DFT results

NaCu2CoF6 (P1) by r2SCAN+U → mean Bader effective charge QB of Na 0.90 e, mean Bader effective charge QB of Cu 1.12 e, mean Bader effective charge QB of Co 1.54 e, mean Bader effective charge QB of F -0.78 e
CrNi4 (I4/m) by r²SCAN → Fermi-level density of states 1.38 per eV per atom
In3La2Si (Pmm2) by r²SCAN → volume-normalized absorption cross section of a small nanosphere in water (400–700 nm) 16 μm²/μm³, volume-normalized absorption cross section of a small nanosphere in water (700–1350 nm) 4.5 μm²/μm³
CsLiThO3 (Cmcm) by r²SCAN → first-neighbor distance r(Li–O) 1.92 Å, first-neighbor distance r(Th–O) 2.33 Å, first-neighbor distance r(Cs–O) 3.26 Å
MgCuAu6 (P4/mmm) by r²SCAN → mean Bader effective charge QB of Mg 1.65 e, mean Bader effective charge QB of Cu 0.40 e, mean Bader effective charge QB of Au -0.34 e
manganese (I4/mmm) by r²SCAN → number of electrons in occupied 3d states per Mn atom 5.6, occupied Mn 3d band center relative to the Fermi level -3.59 eV
In8IrYb2 (P4/mmm) by r²SCAN → unscreened plasma energy of the conduction electrons 4.13 eV, minimum unscreened plasma energy over polarizations 3.22 eV, lowest volume plasmon energy Ep 12.10 eV, plasmonic FOM (−Re ε/Im ε) at 633 nm 0.44, solar-weighted absorptance of an optically thick sample 32 %, VLT (10 nm film) 16 %
MoNbZn4 (F-43m) by r²SCAN → L* (CIELAB colour) 79, CIE a* 1, CIE 1976 b* coordinate -2, C* (CIELAB color) 2
AgAu6Ga2 (Amm2) by r²SCAN → theoretical electronic band gap Eg with SOC included 0.00 eV
Mg5ZnAl2 (Cmcm) by r²SCAN → volume 19.9 A^3/atom
Mg4SeTe3 (R3m) by r2SCAN+rVV10 → mean Bader effective charge QB of Mg 1.62 e, mean Bader effective charge QB of Te -1.60 e, mean Bader effective charge QB of Se -1.66 e
AlCuO8P2Rb (P21/c) by r2SCAN+U → enthalpy of formation -2.51 eV atom⁻¹